DFT results

BiSbSeS2, 2D form
functional: GGA-PBE
EA: 5.2 eV

Al2NP (space group P3m1, trigonal), (11-20) surface, thickness t = 5.2 Å
functional: PW91
EA: 3.9 eV

Al2O3 (space group R-3, rhombohedral), (11-20) surface, thickness t = 9.6 Å
functional: GGA-PBE
EA: 3.6 eV
lab value: Al2O3 (amorphous): electron affinity 3 eV

Ga3PAs2 (space group Imm2, orthorhombic), (100) surface, thickness t = 5.9 Å
functional: GGA-PBE
EA: 4.8 eV

α-NaVO3, (001) surface, thickness t = 8.4 Å
functional: GGA-PBE
EA: 3.6 eV

chalcopyrite CuAlTe2, (110) surface, thickness t = 6.4 Å
functional: WC
EA: 4.7 eV

InGa2P3 (space group Imm2), (010) surface, 11.8 Å film
functional: GGA-PBE
EA: 4.3 eV

CdCl2 (space group P-4m2, tetragonal), 2D form, 3L
functional: r2SCAN+D3(BJ)
EA: 4.4 eV

scotlandite (PbSO3), (010) surface, thickness t = 8.1 Å
functional: r²SCAN
EA: 3.3 eV

4H-SiC, (10-10) surface, H-terminated 10.7 Å slab
functional: PBEsol+D3(BJ)
EA: 2.5 eV

Pt2Pd2Se4TeS3, 2D form
functional: r²SCAN
EA: 4.1 eV

Sn3Se4S2, 2D form
functional: HSE03
EA: 5.1 eV